First-principles data

GW (G0W0@r2SCAN) run on CuSbS4 (space group C2/c) finished: calculated energy gap = 1.8 eV